DFT results

- SnPO₃F (No. 14): r2SCAN+rVV10 highest phonon frequency 1211 cm-1, highest longitudinal phonon frequency at gamma 1211 cm-1, mean phonon frequency 436 cm-1, Debye temperature of the mean phonon frequency 836 K, widest phonon gap 239 cm-1, zero point energy 81.0 meV/atom